Calculated properties

Crystal; Symmetry; Case; Method; Remark; ¹⁷⁷Hf Fermi contact hyperfine interaction [MHz]; Dipolar ¹⁷⁷Hf hyperfine coupling constant T (A∥ = a_iso + 2T) [MHz]
monoclinic HfO2; P21/c; N on O's site next to interstitial Li, charge +1, spin 1/2, on the O site with 3 Hf at a mean 2.08 Å, about C1 symmetry, nucleus: Hf with 6 O at 2.03 to 2.25 Å and 1 N at 2.22 Å, 2.22 Å from the atom with the most spin; PBEsol on HSE06 geometries; "this charge is never the stable one; the isotropic part lacks core polarization"; -9.13; 0.72
ordered Hf0.5Zr0.5O2; Pc, no. 7; pair made of a substitutional silicon impurity at the hafnium site and a substitutional silicon impurity at the hafnium site (SiHf–SiHf), polar orthorhombic phase, Hf and Zr in alternate (001) planes, charge -1, spin 1/2, about C1 symmetry, nucleus: Hf with 7 O at 2.01 to 2.27 Å, 3.42 Å from the atom with the most spin; DD-PBE0 on HSE06 geometries; "hardly checked against measurements for such a metal; this charge is never the stable one; the isotropic part lacks core polarization"; -9.54; 2.41
w-aluminum nitride; -; pair made of a substitutional hafnium impurity at the aluminum site and a substitutional germanium impurity at the aluminum site (HfAl–GeAl), charge +1, spin 1/2, about C1 symmetry, nucleus: Hf with 4 N at 2.02 to 2.08 Å, part of the defect, 2.89 Å from the atom with the most spin; HSE; "this charge is never the stable one; the isotropic part lacks core polarization"; 54.9; 18.6